The band of the symmetric C-H stretch of CH3 bonded to Si (one mode per cell) at the reacting site after the step O-H* + SiMe2(NMe2)2 → O-SiMe(NMe2)2* + CH4 on α-cristobalite SiO2(101) with 4.9 single silanols per nm² (1.6 nm² cell) was studied in r2SCAN+rVV10 (remark: the product may have lower forms), where its mean length of the stretching bonds equals 1.095 Å and its Cartesian force constant between the bond's two atoms (along the bond) equals 30.0 eV/Å².
Within rev-vdW-DF2, the band of the Si-Si stretch of SiH3 bonded to Si (one mode per cell) at the reacting site after the step Si2H6(g) → Si2H5* + H* (at the two atoms of one dimer (bare Si and bare C)) on bare Si(001)-2×1 (A$_{cell}$ = 2.4 nm²) (remark: the product may have lower forms) is found to have a mean length of the stretching bonds of 2.358 Å.